DFT results

formula	symmetry	case	functional	result
hexagonal Ti₂S	No. 194	on the lattice of Zr2S	r²SCAN	avg. NN distance rNN 2.649 Å; ⟨d⟩ from the Ti site to its 3 NNs 2.649 Å
trigonal yttrium orthoaluminate	No. 156	-3% biaxial strain in the (0001) plane, other dimensions held	r²SCAN	avg. NN distance rNN 1.934 Å; shortest Al–neighbor distance in the first coordination shell 1.763 Å; longest Al bond length in the first coordination shell 1.867 Å
orthorhombic K₂Pt₃Se₄	No. 69	on the lattice of Rb2Pt3Se4	HSE	avg. NN distance rNN 2.757 Å; ⟨d⟩ from the K site to its 15 NNs 3.819 Å
orthorhombic V₅NbC₂N₄	No. 38	on the lattice of Ta5NbC2N4	r²SCAN	avg. NN distance rNN 2.054 Å; average distance from the V site to its first coordination shell 2.164 Å